DFT results

CaBa2B18 (P4/mmm) by DFT-r2SCAN => interband threshold energy E_ib 1.97 eV, solar absorptance at zero transmittance 71 %, luminous transmittance of a 10 nm thick film 57 %, width of the photon-energy range with hyperbolic dispersion 0.00 eV, average interband contribution to Im(ε) in the 800–2500 nm range 0.04
AmRbO2 (P63/mmc) by DFT-r2SCAN => interband threshold energy E_ib 0.76 eV, solar absorptance at zero transmittance 85 %, luminous transmittance of a 10 nm thick film 84 %, width of the photon-energy range with hyperbolic dispersion 0.00 eV, average interband contribution to Im(ε) in the 800–2500 nm range 1.8
Ag6SiO8Se (I41/amd) by DFT-r2SCAN => interband threshold energy E_ib 1.35 eV, solar absorptance at zero transmittance 82 %, luminous transmittance of a 10 nm thick film 80 %, width of the photon-energy range with hyperbolic dispersion 0.00 eV, average interband contribution to Im(ε) in the 800–2500 nm range 0.45
AuAsTeO6 (P-31c) by DFT-r2SCAN => interband threshold energy E_ib 0.58 eV, solar absorptance at zero transmittance 85 %, luminous transmittance of a 10 nm thick film 81 %, width of the photon-energy range with hyperbolic dispersion 0.00 eV, average interband contribution to Im(ε) in the 800–2500 nm range 1.7
IrRhCo2Ti2Si2 (P-4m2) by DFT-r2SCAN => interband threshold energy E_ib 0.97 eV, solar absorptance at zero transmittance 51 %, luminous transmittance of a 10 nm thick film 23 %, width of the photon-energy range with hyperbolic dispersion 0.00 eV, average interband contribution to Im(ε) in the 800–2500 nm range 6.5
ZnSiP (C2/m) by DFT-r2SCAN => interband threshold energy E_ib 1.71 eV, solar absorptance at zero transmittance 65 %, luminous transmittance of a 10 nm thick film 51 %, width of the photon-energy range with hyperbolic dispersion 0.00 eV, average interband contribution to Im(ε) in the 800–2500 nm range 0.40
TiSeS (R3m) by r2SCAN+rVV10 => interband threshold energy E_ib 0.37 eV, localized surface plasmon resonance quality factor −ε_1/ε_2 at 633 nm 0.11, solar absorptance at zero transmittance 59 %, luminous transmittance of a 10 nm thick film 52 %, width of the photon-energy range with hyperbolic dispersion 0.00 eV, average interband contribution to Im(ε) in the 800–2500 nm range 11
monoclinic CoSb2 by DFT-r2SCAN => interband threshold energy E_ib 0.30 eV, solar absorptance at zero transmittance 46 %, luminous transmittance of a 10 nm thick film 13 %, width of the photon-energy range with hyperbolic dispersion 0.00 eV, average interband contribution to Im(ε) in the 800–2500 nm range 17
PdPt3Se8 (R-3m) by r2SCAN+rVV10 => interband threshold energy E_ib 0.37 eV, solar absorptance at zero transmittance 53 %, luminous transmittance of a 10 nm thick film 22 %, width of the photon-energy range with hyperbolic dispersion 0.00 eV, average interband contribution to Im(ε) in the 800–2500 nm range 7.8
Rh3LaSi7 (R-3c) by DFT-r2SCAN => interband threshold energy E_ib 0.35 eV, solar absorptance at zero transmittance 50 %, luminous transmittance of a 10 nm thick film 20 %, width of the photon-energy range with hyperbolic dispersion 0.00 eV, average interband contribution to Im(ε) in the 800–2500 nm range 19
Ca4HgSn2 (R-3m) by DFT-r2SCAN => interband threshold energy E_ib 0.68 eV, solar absorptance at zero transmittance 46 %, luminous transmittance of a 10 nm thick film 22 %, width of the photon-energy range with hyperbolic dispersion 0.00 eV, average interband contribution to Im(ε) in the 800–2500 nm range 15
Ag6CrSiO8 (I41/amd) by DFT-r2SCAN => interband threshold energy E_ib 1.57 eV, solar absorptance at zero transmittance 77 %, luminous transmittance of a 10 nm thick film 65 %, width of the photon-energy range with hyperbolic dispersion 0.00 eV, average interband contribution to Im(ε) in the 800–2500 nm range 0.33
ordered Cs0.5Rb2Na0.5Bi (P-6m2) by r2SCAN+rVV10 => interband threshold energy E_ib 0.59 eV, solar absorptance at zero transmittance 72 %, luminous transmittance of a 10 nm thick film 50 %, width of the photon-energy range with hyperbolic dispersion 0.00 eV, average interband contribution to Im(ε) in the 800–2500 nm range 2.9
ZnBaP (C2/m) by r2SCAN+rVV10 => interband threshold energy E_ib 0.39 eV, solar absorptance at zero transmittance 66 %, luminous transmittance of a 10 nm thick film 44 %, width of the photon-energy range with hyperbolic dispersion 0.00 eV, average interband contribution to Im(ε) in the 800–2500 nm range 4.5
CoCrVSi (F-43m) by DFT-r2SCAN => interband threshold energy E_ib 0.45 eV, solar absorptance at zero transmittance 40 %, luminous transmittance of a 10 nm thick film 16 %, average interband contribution to Im(ε) in the 800–2500 nm range 31
Ba6UO8 (Fm-3m) by r2SCAN+U => interband threshold energy E_ib 0.33 eV, solar absorptance at zero transmittance 87 %, luminous transmittance of a 10 nm thick film 93 %, average interband contribution to Im(ε) in the 800–2500 nm range 3.7
RhSbSe (Pmn21) by DFT-r2SCAN => interband threshold energy E_ib 0.94 eV, solar absorptance at zero transmittance 53 %, luminous transmittance of a 10 nm thick film 20 %, width of the photon-energy range with hyperbolic dispersion 0.00 eV, average interband contribution to Im(ε) in the 800–2500 nm range 2.8
TiW2Se2S4 (P3m1) by r2SCAN+rVV10 => interband threshold energy E_ib 0.39 eV, solar absorptance at zero transmittance 67 %, luminous transmittance of a 10 nm thick film 52 %, width of the photon-energy range with hyperbolic dispersion 0.00 eV, average interband contribution to Im(ε) in the 800–2500 nm range 5.8
SnCu2Na2S4 (C2/m) by DFT-r2SCAN => interband threshold energy E_ib 0.57 eV, solar absorptance at zero transmittance 73 %, luminous transmittance of a 10 nm thick film 70 %, width of the photon-energy range with hyperbolic dispersion 0.00 eV, average interband contribution to Im(ε) in the 800–2500 nm range 3.1
IrLaBr (P-3m1) by r2SCAN+rVV10 => interband threshold energy E_ib 0.73 eV, solar absorptance at zero transmittance 60 %, luminous transmittance of a 10 nm thick film 42 %, width of the photon-energy range with hyperbolic dispersion 0.00 eV, average interband contribution to Im(ε) in the 800–2500 nm range 9.6
PmTbIn2Te4 (P2/m) by r2SCAN+rVV10 => interband threshold energy E_ib 1.45 eV, solar absorptance at zero transmittance 63 %, luminous transmittance of a 10 nm thick film 40 %, width of the photon-energy range with hyperbolic dispersion 0.00 eV, average interband contribution to Im(ε) in the 800–2500 nm range 0.26
InAgScLi (F-43m) by DFT-r2SCAN => interband threshold energy E_ib 0.53 eV, solar absorptance at zero transmittance 51 %, luminous transmittance of a 10 nm thick film 26 %, average interband contribution to Im(ε) in the 800–2500 nm range 18
HoLi3Sb2 (P-3m1) by DFT-r2SCAN => interband threshold energy E_ib 1.17 eV, solar absorptance at zero transmittance 59 %, luminous transmittance of a 10 nm thick film 30 %, width of the photon-energy range with hyperbolic dispersion 0.00 eV, average interband contribution to Im(ε) in the 800–2500 nm range 1.9
HfTeSe (P3m1) by r2SCAN+rVV10 => interband threshold energy E_ib 0.93 eV, localized surface plasmon resonance quality factor −ε_1/ε_2 at 633 nm 0.16, solar absorptance at zero transmittance 58 %, luminous transmittance of a 10 nm thick film 43 %, width of the photon-energy range with hyperbolic dispersion 0.00 eV, average interband contribution to Im(ε) in the 800–2500 nm range 4.7
ordered Tl3Te1.5S0.5 (C2/m) by r2SCAN+rVV10 => interband threshold energy E_ib 0.46 eV, solar absorptance at zero transmittance 54 %, luminous transmittance of a 10 nm thick film 20 %, width of the photon-energy range with hyperbolic dispersion 0.00 eV, average interband contribution to Im(ε) in the 800–2500 nm range 7.8
Be2PuNaH8 (P-3) by DFT-r2SCAN => interband threshold energy E_ib 0.45 eV, solar absorptance at zero transmittance 88 %, luminous transmittance of a 10 nm thick film 92 %, width of the photon-energy range with hyperbolic dispersion 0.00 eV, average interband contribution to Im(ε) in the 800–2500 nm range 2.2
SnCuRhZr (F-43m) by DFT-r2SCAN => interband threshold energy E_ib 0.98 eV, solar absorptance at zero transmittance 47 %, luminous transmittance of a 10 nm thick film 23 %, average interband contribution to Im(ε) in the 800–2500 nm range 18
GeSi2P4 (P-42m) by DFT-r2SCAN => interband threshold energy E_ib 0.69 eV, solar absorptance at zero transmittance 64 %, luminous transmittance of a 10 nm thick film 46 %, width of the photon-energy range with hyperbolic dispersion 0.00 eV, average interband contribution to Im(ε) in the 800–2500 nm range 1.6
Bi2NdLi3 (P-3m1) by DFT-r2SCAN => interband threshold energy E_ib 0.90 eV, solar absorptance at zero transmittance 56 %, luminous transmittance of a 10 nm thick film 33 %, width of the photon-energy range with hyperbolic dispersion 0.00 eV, average interband contribution to Im(ε) in the 800–2500 nm range 6.2
L21 SnCrRu2 by DFT-r2SCAN => interband threshold energy E_ib 0.52 eV, solar absorptance at zero transmittance 42 %, luminous transmittance of a 10 nm thick film 12 %, average interband contribution to Im(ε) in the 800–2500 nm range 21
AuPd2AgO4 (P2/m) by DFT-r2SCAN => interband threshold energy E_ib 0.44 eV, solar absorptance at zero transmittance 61 %, luminous transmittance of a 10 nm thick film 42 %, width of the photon-energy range with hyperbolic dispersion 0.00 eV, average interband contribution to Im(ε) in the 800–2500 nm range 9.2
TaCuS2 (P63mc) by DFT-r2SCAN => interband threshold energy E_ib 1.18 eV, solar absorptance at zero transmittance 59 %, luminous transmittance of a 10 nm thick film 30 %, width of the photon-energy range with hyperbolic dispersion 0.00 eV, average interband contribution to Im(ε) in the 800–2500 nm range 1.5